Computed values

SbVTe2Se2, nanosheet | DFT-PBEsol | net moment: 0.18 μB/atom